Calculated properties

We ran HSE12s on MoRuIrO6 in P3m1 (+0.5% biaxial strain in the (0001) plane) and found that its calculated band-gap energy is 0.0 eV.
When Cu2Te2S in C2/m (on the lattice of Ag2Te2S) is calculated with N12, the calculated band-gap energy is 0.0 eV.
When Sr2AuSb in Amm2 is calculated with MN12-SX, the calculated band-gap energy is 0.3 eV.
When NbTiPtSe6 in P3m1 is calculated with HISS, the calculated band-gap energy is 0.0 eV.